PET-OMAD-S (machine-learned potential) predicts that orthorhombic ordered BaSe0.5Te0.5 (space group Pmmn, #59) has a VRH shear modulus G of 18.09 GPa, a Hill Young's modulus EH of 46.06 GPa, a Poisson's ratio from the Hill-averaged bulk and shear moduli of 0.273, a longitudinal sound velocity vl (polycrystalline) of 3.343 km s⁻¹, a transverse elastic wave velocity in the polycrystal of 1.869 km s⁻¹ and a θD^el of 183.3 K. HSE gives the (11-20) facet of rhombohedral ordered Cd0.2Hg0.8Se0.4Te0.6 (space group R3m, #160) (6.8 Å slab) an ionization potential of 5.58 eV. HSE12 predicts that K2TiBr4I2 (space group C2/m) has a computed lowest direct bandgap of 2.848 eV and a harmonic mean of the directional hole effective masses of 1.477 m_0. r²SCAN predicts that monoclinic Ti3NbCo8 (space group Cm, #8) has a cell length a of 8.086 angstrom, a length of lattice vector b of 4.669 angstrom and a lattice parameter c of 8.088 angstrom.